First-principles data

Compound & Symmetry & Theory & Formation energy [eV per atom] \\
\hline
HfNi2Si2 & P4/nmm & r²SCAN & -0.77 \\